Simulation summary

* AlHI2(ads) → AlI2(ads) + H(ads) on Al-terminated NiAl(100): rev-vdW-DF2 (remark: this method puts whole depositions too far uphill; an adsorbate has partly split) ΔE_rxn (species adsorbed separately) -0.11 eV
* reaction Si3H8* → SiH3SiH2* + SiH3* on Ni/Si-terminated NiSi(111) precovered with 8.6 CO per nm², 1.16 nm² cell: r2SCAN+rVV10//rev-vdW-DF2 (remark: not checked against measurements; the surface itself rearranges; the layer rearranges into a higher form than its reference, and a lower one may exist) ΔE_rxn (species adsorbed separately) 0.23 eV
* SiH2OC(CH3)(CHC(CH3)(O))* → acac* + SiH2* on Ir(100), acac: acetylacetonate: RPBE//rev-vdW-DF2 (remark: not checked against measurements) ΔE_rxn (species adsorbed separately) -0.12 eV
* amorphous LaAlO3, reaction Al-O + HCl → Al-Cl + H-O of one molecule with one Al-O bond, lowest found in a search over such bonds: PBE0-D3(BJ) on r2SCAN+rVV10 geometries (remark: the same calculation in r2SCAN+rVV10 missed its lab check on reaction energies; a learned potential made the glass; the search is unsure in glasses with a metal; the attacked bond doesn't fully break) energy of reaction from the separated gas molecule and glass, negative when energetically favored -1.53 eV
* reaction Mo(PF3)* → Mo* + PF3* on Mo/Si-terminated tetragonal MoSi2(110): rev-vdW-DF2 (remark: this method puts whole depositions too far uphill; a ligand is bound by another atom than usual) ΔE_rxn (species adsorbed separately) 0.06 eV
* the reaction Al(N(CH3)2)2(Cp)* → Al(N(CH3)2)(Cp)* + N(CH3)2* on Al-terminated D023-ZrAl3(110): RPBE//rev-vdW-DF2 (remark: this method puts whole depositions too far uphill) ΔE_rxn (species adsorbed separately) -0.87 eV
* reaction HfCp2Cl* → HfCp2* + Cl* on Si-terminated HfSi(210) (axes b < c < a): RPBE//rev-vdW-DF2 (remark: this method puts whole depositions too far uphill) ΔE_rxn (species adsorbed separately) 0.47 eV
* fluorinated monoclinic HfO2(-111) surface at a F coverage of 18.3 nm⁻², ligand transfer F* + SiCl(CH3)3 → Cl* + SiF(CH3)3, which hands Cl to a top Hf atom (originally bonded to 5 F and 3 O), 1.31 nm² cell: ωB97M-V//r2SCAN+rVV10 (remark: not checked against measurements; a surface atom is also pulled from its site; the product has a lower form; the starting site has a lower form; the surface is metastable, as it has a lower form) overall reaction energy, separated reactants to separated products 0.77 eV, ΔE_des of the gaseous product 0.61 eV
* bare α-Al2O3(0001), reaction WF5* → WF4* + F* (further dissociation; following WF6 → WF5* + F*; the grafted W is bonded to three O of the surface), 1.37 nm² cell: r2SCAN+rVV10 (remark: not checked against measurements; the starting surface has a lower form) Δ_rE -0.38 eV, ΔE_rxn, product at the best site found -1.01 eV
* Ni(CH2CHCH2)* + O* → Ni* + CH2CHCH2O* on Ni(111): RPBE//rev-vdW-DF2 (remark: this method puts whole depositions too far uphill) ΔE_rxn (species adsorbed separately) 1.27 eV
* dissociation of adsorbed SiCH3 into adsorbed CH3 and Si on Pt(111): r2SCAN+rVV10//rev-vdW-DF2 (remark: not checked against measurements) ΔE_rxn (species adsorbed separately) 0.75 eV
* the reaction SiH3CH3* → SiH2CH3* + H* on Co/Si-terminated CoSi(100) precovered with 13.7 Si per nm², 1.17 nm² cell: rev-vdW-DF2 (remark: not checked against measurements) ΔE_rxn (species adsorbed separately) -1.00 eV
* reaction Rh(acac)(cod)* + O* → Rh(acac)* + cyclo[CH(O)CH2CH2CHCHCH2CH2CH]* on Rh(211), acac: acetylacetonate, cod: 1,5-cyclooctadiene: r2SCAN+rVV10//rev-vdW-DF2 (remark: this method puts whole depositions too far uphill; the slab's lower magnetic state isn't used) ΔE_rxn (species adsorbed separately) 0.19 eV
* reaction SiH4* + F* → SiH3* + HF* on Si-terminated PtSi(011) (axes b < a < c) precovered with 5.1 F per nm², 1.58 nm² cell: RPBE//rev-vdW-DF2 (remark: not checked against measurements; it may split as it lands; the surface itself rearranges) ΔE_rxn (species adsorbed separately) 0.45 eV
* InN(10-10) clean surface, reaction Si2H6(g) → SiH3* + SiH3* (dissociative adsorption; SiH3 goes to the N atom and SiH3 to the In atom) at two bonded surface atoms (bare In and bare N), 1.61 nm² cell: rev-vdW-DF2//r2SCAN+rVV10 (remark: not checked against measurements) reaction energy ΔE, separated reactants → product -2.82 eV
* surface step Al(CH3)2Cl* + CuI* → Al(CH3)2ClI* + Cu* on the Al/Cu-terminated (101) surface of θ-CuAl2: optB88-vdW//rev-vdW-DF2 (remark: this method puts whole depositions too far uphill) ΔE_rxn (species adsorbed separately) 0.34 eV
* amorphous phase of HfSiO4, reaction Si-O + NH3 → Si-NH2 + H-O of one molecule with one Si-O bond, at one 1.62 Å bond picked as typical, with the attacked Si bonded to 4 O, and the leaving O to 2 Si at an angle of 138° to the bond: r2SCAN on r2SCAN+rVV10 geometries (remark: the same calculation in r2SCAN+rVV10 missed its lab check on reaction energies; a learned potential made the glass; other bonds change too; the search is unsure in glasses with a metal) energy of reaction from the separated gas molecule and glass, negative when energetically favored 0.94 eV
* a-SiO2 with a free-OH surface coverage of 1.4 groups/nm², etch step (*O)2SiF2 + HF(g) + H2O(g) → (*O)SiF3 + *OH + H2O(g) (HF breaking the Si-O back bond, with H2O as the proton's relay; once the site has reacted with 1 HF), at the Si that starts bonded to F at 1.58, F at 1.58, O at 1.59 and O at 1.61 Å, whose 1.61 Å bond breaks, 1.45 nm² cell: r2SCAN+rVV10 (remark: not checked against measurements; one patch of a glass that a learned potential made; one site of one small amorphous model; other bonds change too; the surface is metastable, as it has a lower form) overall reaction energy (isolated reactants to isolated products) -0.89 eV, desorption energy E_des of the volatile product 0.61 eV
* amorphous InGaZnO4, reaction Zn-O + NH3 → Zn-NH2 + H-O of one molecule with one Zn-O bond, at one 1.95 Å bond picked for a low transition state and for a low product, with the attacked Zn bonded to 4 O, and the leaving O to 2 Zn, 1 Ga and 1 In at angles of 90°, 104° and 157° to the bond: r2SCAN on r2SCAN+rVV10 geometries (remark: the same calculation in r2SCAN+rVV10 missed its lab check on reaction energies; a learned potential made the glass; other bonds change too; the search is unsure in glasses with a metal; the attacked bond doesn't fully break) energy of reaction from the separated gas molecule and glass, negative when energetically favored -0.07 eV
* anatase TiO2(001) with a terminal hydroxyl coverage of 4.7 OH/nm², reaction O-H* + O-Ti(OMe)3* → (O)2Ti(OMe)2* + MeOH (later ligand exchange; following O-H* + Ti(OMe)4 → O-Ti(OMe)3* + MeOH; the grafted Ti is bonded to one O and one OH of the surface), 1.28 nm² cell: RPBE//r2SCAN+rVV10 (remark: not checked against measurements; may be largely strain; other bonds change too) overall reaction energy, products separated 0.67 eV, energy of desorption of the gaseous product -0.30 eV
* Ge(111), with one H on each top Ge atom, etch step (*Ge)GeH2(OH) → *GeH + GeH(OH)(g) (GeH(OH) leaving), 1.25 nm² cell: rev-vdW-DF2//r2SCAN+rVV10 (remark: r2SCAN+rVV10 missed its lab check on desorption) ΔE for the reaction giving separated products 1.41 eV
* hydrogenated amorphous silicon carbonitride (a-SiCN:H, 21 at.% H, Si46N32C26H28 cell), reaction Si-H + HBr → Si-Br + H2 of one molecule with one Si-H bond, at one 1.5 Å bond picked as typical, with the attacked Si bonded to H at 1.50, C at 1.78, C at 1.82 and C at 1.97 Å, and the leaving H to 1 Si: r2SCAN+rVV10 (remark: this method missed its lab check on reaction energies; the glass is a bond-switching model; this glass's gap and easiest reactions may be those of defects) reaction energy E_rxn (w.r.t. the isolated molecule and bare glass, by-product outgassed, negative if downhill) -0.91 eV
* reaction Ti(N(CH3)2)2Cl2* → Ti(N(CH3)2)2Cl* + Cl* on Si/Ti-terminated C54-TiSi2(131) (axes a < b < c): r2SCAN+rVV10//rev-vdW-DF2 (remark: this method puts whole depositions too far uphill) ΔE_rxn (species adsorbed separately) -0.91 eV
* the reaction CH3CH2CH3* → CH3CH2CH2* + H* on Co/Si-terminated CoSi2(110): RPBE//rev-vdW-DF2 (remark: not checked against measurements) ΔE_rxn (species adsorbed separately) 0.39 eV
* fragmentation of adsorbed CH3NC(CH3)NCH2 into CH3CNCH3 and CH2N adspecies on Al-terminated Ni2Al3(10-11): r2SCAN+rVV10//rev-vdW-DF2 (remark: not checked against measurements) ΔE_rxn (species adsorbed separately) -0.41 eV
* amorphous phase of MgSiO3, reaction Si-O + HCl → Si-Cl + H-O of one molecule with one Si-O bond, at one 1.62 Å bond picked for a low product, with the attacked Si bonded to 4 O, and the leaving O to 1 Si and 2 Mg at angles of 93° and 145° to the bond: r2SCAN+rVV10 (remark: this method missed its lab check on reaction energies; a learned potential made the glass; other bonds change too; the search is unsure in glasses with a metal; the molecule splits at another bond first) energy of reaction from the separated gas molecule and glass, negative when energetically favored 0.15 eV
* reaction SiHF* → SiF* + H* on Si-terminated ZrSi2(021) (axes c < a < b): optB88-vdW//rev-vdW-DF2 (remark: not checked against measurements) ΔE_rxn (species adsorbed separately) -0.52 eV
* amorphous Ta2O5, reaction Ta-O + H2S → Ta-SH + H-O of one molecule with one Ta-O bond, at one 2.01 Å bond picked for a low transition state, with the attacked Ta bonded to 5 O, and the leaving O to 3 Ta at angles of 100° and 141° to the bond: r2SCAN+rVV10 (remark: this method missed its lab check on reaction energies; a learned potential made the glass; the search is unsure in glasses with a metal; the attacked bond doesn't fully break; the product is barely a minimum) energy of reaction from the separated gas molecule and glass, negative when energetically favored 0.68 eV
* the reaction WCl6* → WCl5* + Cl* on Si-terminated tetragonal WSi2(112) precovered with 4.8 CH3 per nm², 1.24 nm² cell: optB88-vdW//rev-vdW-DF2 (remark: this method puts whole depositions too far uphill; includes a transfer of charge that depends on the cell, and is probably overstated; an adsorbed state may be short-lived) ΔE_rxn (species adsorbed separately) 0.26 eV
* dissociation of adsorbed CH3CH2CH3 into adsorbed CH3CHCH3 and H on W(110): RPBE//rev-vdW-DF2 (remark: not checked against measurements) ΔE_rxn (species adsorbed separately) -0.04 eV
* amorphous phase of Hf2Si2O5N2, reaction Hf-O + H2 → Hf-H + H-O of one molecule with one Hf-O bond, at one 1.96 Å bond picked for a low transition state, with the attacked Hf bonded to 4 O and 2 N, and the leaving O to 1 Si and 1 Hf at an angle of 131° to the bond: rev-vdW-DF2 on r2SCAN+rVV10 geometries (remark: the same calculation in r2SCAN+rVV10 missed its lab check on reaction energies; a learned potential made the glass; other bonds change too; the search is unsure in glasses with a metal; the attacked bond doesn't fully break) energy of reaction from the separated gas molecule and glass, negative when energetically favored 0.88 eV
* fluorinated (111) surface of cubic bixbyite In2O3, 3.4 F atoms/nm², ligand transfer F* + GaCl3 → Cl* + GaFCl2, which hands Cl to a top In atom (originally bonded to 3 O and 3 F), 1.78 nm² cell: rev-vdW-DF2//r2SCAN+rVV10 (remark: not checked against measurements) overall reaction energy, separated reactants to separated products -0.02 eV, reaction energy before product desorption, relative to the separated reactants -1.84 eV, ΔE_des of the gaseous product 1.82 eV